Computed values

1. p(2×2)-reconstructed clean Si(100) with buckled dimers, one impact of a neutral 25 eV Kr atom, incident along the normal, on a line that passes 1.79 Å from Si at the top and 0.84 Å from Si 1.4 Å below the top, slab at 0 K, depths below the host's highest atom, negative above it: r2SCAN molecular dynamics (remark: one trajectory, not a mean) kinetic energy of the projectile (at 50.7 fs) 13.67 eV, kinetic energy of the projectile (at 57.9 fs) 10.90 eV, kinetic energy of the projectile (at 125.9 fs) 0.53 eV, kinetic energy of the projectile (at 251.9 fs) 0.74 eV, kinetic energy of the projectile (at 347.9 fs) 3.05 eV, kinetic energy of the projectile (at 419.9 fs) 3.52 eV
2. hydroxylated m-HfO2(-111) slab, 2.3 OH nm⁻² terminal and 2.3 OH nm⁻² bridging, after exchanging 4.6 OH per nm² for Cl, one impact of a neutral 25 eV Ar atom, incident along the normal, aimed at a point 0.1 Å from the highest Hf atom, on a line that passes 1.97 Å from Cl 1.2 Å above the top and 0.10 Å from Hf 0.3 Å below the top, slab at 0 K, depths below the host's highest atom, negative above it: r2SCAN molecular dynamics (remark: the total energy wasn't well conserved; one trajectory, not a mean) kinetic energy of the projectile (at 1.2 fs) 25.01 eV, kinetic energy of the projectile (at 7.1 fs) 24.91 eV, kinetic energy of the projectile (at 13 fs) 24.27 eV, kinetic energy of the projectile (at 19 fs) 22.38 eV, kinetic energy of the projectile (at 25.2 fs) 18.27 eV, kinetic energy of the projectile (at 33.4 fs) 1.91 eV